Calculated properties

Within rev-vdW-DF2, CuSn₅O₆ [P4mm, #99] ((001)-plane biaxial strain: +2.4%) is found to have a relative change in the (001) interplanar spacing of -2.308 %.

BaMnSb₂ [I4/mmm, #139] ((001)-plane biaxial strain: +2%) was studied in PBEsol, where its relative change in the (001) interplanar spacing equals -1.916 %.